Ni3Cu3Al2 (11-20) (R-3m), 4.1 Å thick by PBE → surface formation energy 1.6 J m⁻²
SrCdSnH2 (11-20) (P3m1), 14.2 Å thick by PET-OMat-S (machine-learned potential) → surface formation energy 0.4 J m⁻²